Simulation summary

Calculations on monoclinic AgIn3Bi (P2_1/m, no. 11) with r²SCAN+rVV10 yield a 450 nm reflectance of 80 %, a 550 nm reflectance of 79 %, a 633 nm reflectance of 78 % and a 650 nm reflectance of 78 %.